Simulation summary

The (001) surface of AuCuSn2 (Pnnm) (4.4 Å film) was studied in optB88-vdW (remark: doubtful), where its DOS within ~0.2 eV of EF equals 0.563 states/eV per atom.

ordered Al0.25Ga0.75As0.75P0.25 (R3m, No. 160) was studied in PET-MAD-S 1.6 (machine-learned potential), where its cell volume per atom equals 22 Å³/atom.

A neutral B interstitial in WMoN2 (P3m1) (36-atom cell) was studied in PBE, where its maximum displacement of a host atom from its unrelaxed position equals 1.102 Å.

Within PBEsol, NbMnP (Pnma) is found to have a calculated Eg of 0.0 eV.

Within r2SCAN, neutral V_Hf (next to 2 C and 4 N) in C1 Hf5 N4 (I4/m, No. 87) (30-atom supercell, elemental reference states) (remark: doubtful: it includes the strain energy of another functional's geometry) is found to have an energy of formation of 2.8 eV.

Within PBE, the (100) surface of HfSi2 (Fddd) (5.0 Å film) (remark: doubtful: it includes the strain energy of another functional's geometry) is found to have a surface energy of 1.8 J m-2.

Within PBE, Si_C (next to 2 Mo, 1 Nb and 3 Zr) in C4 Mo1 Nb1 Zr2 (P-1, No. 2) (1/16 substitution) is found to have a DOS within ~0.4 eV of EF of 0.356 states/eV per atom.

Se_P in Al2 N1 P1 (C222, No. 21) (+0.8% biaxial strain in the (110) plane (indexed on the ordered cell), 1 in 8) was studied in r2SCAN, where its substitution energy E_sub equals -0.4 eV.

Within PET-OMAD-S (machine-learned potential), PbSiGe2 (Pmn21) is found to have a shear modulus (VRH average) of 26.78 GPa and an isotropic Young's modulus in the Voigt–Reuss–Hill (VRH) scheme of 68.96 GPa.

Within PET-OMat-S (machine-learned potential), In6As4SbP (Cm) is found to have a cell volume per atom of 30 Å³/atom.

Within PBEsol, neutral N_C in C1 Hf2 N1 (P4/mmm, No. 123) (cell size N_atoms = 32) is found to have a DOS within ~0.4 eV of EF of 0.231 states/eV per atom.

A neutral Ge interstitial in SiGe (Pm) (32-atom cell) was studied in GFN1-xTB (tight binding), where its calculated occupied-unoccupied gap equals 0.000 eV.